V5W3Pd4 (I4mm, tetragonal), ordered I4mm structure with 67% unlike-atom pairs by optB88-vdW (remark: doubtful: it includes the strain energy of another functional's geometry) -> ΔE relative to the I4mm ordered structure (50% unlike pairs) -37.06 meV per atom